{"compound": "Mo2S3Se", "system": "sheet", "method": "HSE06", "remark": "doubtful", "electron affinity [eV]": 4.25}